optB86b-vdW predicts that CrRuFeGa (No. 216) has a D(E) averaged from about 0.4 eV below to about 0.4 eV above E$_{F}$ of 0.870 states/eV per atom, a spin polarisation of the electronic states near the Fermi level of 70.79 % and a largest atomic spin magnetic moment of 1.262 μ_B.